| crystal | space group | functional | result |
|---|---|---|---|
| Al2TiBr8 | C2/c, no. 15 | r²SCAN+U+rVV10 | splitting between the top valence band and the next same-spin band 0.01 eV |
| CeNBr | P4/nmm, no. 129 | r²SCAN+rVV10 | Br 4p orbital occupancy per atom 5.3; centre of gravity of the occupied Br 4p states with respect to the top of the valence band -2.29 eV |
| ScTiGe | P4/nmm, no. 129 | r²SCAN | B0 104 GPa |
| CaPdZn2 | Cmcm, no. 63 | r²SCAN | lightness (L*) 88; a* value -2; colour coordinate b* 8; chroma C* 8 |
| USc2NbC4 | P2/m | r²SCAN | reflectance at a wavelength of 450 nm 44 %; reflectance at a wavelength of 550 nm 47 %; reflectance at a wavelength of 633 nm 44 %; reflectance at a wavelength of 650 nm 44 % |
| FeRhGe | P4/nmm, no. 129 | r²SCAN | logarithmic volume derivative of the magnetic moment 0.53; bulk modulus of elasticity 187 GPa |
| Mg3Au2Zn2 | Cmmm, no. 65 | r²SCAN | lightness (L*) 91; a* value 1; colour coordinate b* 4; chroma C* 4 |
| Zn2Ni3O8 | P63mc, no. 186 | r²SCAN+U | B0 178 GPa |
| KTaSiS5 | P-1 | r²SCAN | avg. Bader charge (K) 0.87 e; avg. Bader charge (Ta) 2.22 e; avg. Bader charge (Si) 2.69 e; avg. Bader charge (S) -1.16 e |
| Zr5RuRh4 | P4/mmm, no. 123 | r²SCAN | Im ε_inter at ħω = 0.5 eV 62; Im ε_inter at ħω = 0.75 eV 34; Im ε_inter at ħω = 1 eV 23; Im ε_inter at ħω = 1.25 eV 18; Im ε_inter at ħω = 1.5 eV 13; Im ε_inter at ħω = 2 eV 12 |
| AuSbTe | C2/c | r²SCAN+rVV10 | shear modulus G 25.3 GPa; elastic modulus (E) 62.2 GPa; negative ratio of transverse to axial strain 0.23; density ρ 9.09 g/cm^3; bulk modulus of elasticity 36.0 GPa; universal anisotropy index A^U 1.1 |
| VFe4Pt5 | P4/mmm, no. 123 | r²SCAN | logarithmic volume derivative of the magnetic moment 0.41; bulk modulus of elasticity 225 GPa |
| C7H6BrCl | Pna21, no. 33 | r²SCAN+rVV10 | calculated band gap Eg 3.73 eV |
| Y3Ga12Al | P4/mmm, no. 123 | r²SCAN | Al 3p orbital occupancy per atom 1.8; occupied Al 3p band center relative to the Fermi level -5.47 eV |
| CeTa4O12 | I4/mmm, no. 139 | r²SCAN shifted to the HSE06 gap | long-wavelength index of refraction 2.19; clamped-ion dielectric permittivity ε(∞) 4.82; RI at 589 nm 2.31; static electronic birefringence 0.175; Δn at 589 nm 0.194; Abbe no. 11 |
| Tl2PbTa2O7 | I4/mmm, no. 139 | r²SCAN | Tl 6s orbital occupancy per atom 1.8; centre of gravity of the occupied Tl 6s states with respect to the top of the valence band -3.41 eV; Tl 6p orbital occupancy per atom 0.6; centre of gravity of the occupied Tl 6p states with respect to the top of the valence band -3.44 eV; Pb 6s orbital occupancy per atom 1.9; centre of gravity of the occupied Pb 6s states with respect to the top of the valence band -5.67 eV |